First-principles data

* BeBrF (space group Cmc21): hybrid DFT (HSE06) energy of formation -2.28 eV per atom
* brownmillerite-type Sr$_{2}$MnGaO$_{5}$: PBEsol+DMFT at 600 K, paramagnetic largest instantaneous local moment along one axis by DMFT 3.97 μB, paramagnet's largest lasting local moment along one axis by DMFT 3.9 μB, gap of the paramagnet by DMFT 1.3 eV
* Mn$_{6}$Fe$_{3}$Se$_{10}$ (space group C222, No. 21): DFT (r2SCAN) net moment 0.84 μB per atom
* Bi$_{2}$CdS$_{4}$ (space group I-42d, No. 122): r2SCAN+rVV10 volume 25.9 Å³ per atom
* beryllium pyrophosphate (Be$_{2}$P$_{2}$O$_{7}$) (space group C2, No. 5): r2SCAN+rVV10 Debye mean of the sound speeds 4.90 km/s, highest sound speed in any direction 9.35 km/s, lowest sound speed in any direction 3.63 km/s, acoustic impedance of a polycrystal 17.9 MRayl, least lattice thermal conductivity at 300 K by Cahill's model 1.37 W/(m K)
* KMoOF$_{2}$ (space group P4/mmm, No. 123): DFT (r2SCAN) volume 14.2 Å³ per atom
* Rb$_{3}$AlO$_{3}$ (space group C2/m, No. 12): DFT-PBE theoretical least direct gap 2.65 eV
* MnU$_{2}$N$_{3}$ (space group Immm, No. 71): DFT (r2SCAN) largest atomic moment 2.29 μB, magnetisation 0.23 T, size of the spin polarisation at Fermi level 71 %